{"compound": "hydroxylated α-Al2O3(0001), with 15.3 bridging OH per nm²", "system": "I atom (bonded to In; accepting 2 H bonds from O; one of 3 alike) of intact adsorbed InI3, coverage 0.73 per nm²", "method": "HSE06 ΔSCF on r²SCAN+rVV10 geometries", "remark": "not checked against measurements", "ΔBE(I 3d5/2) vs. I bonded to In in InI3(g) [eV]": -3.11}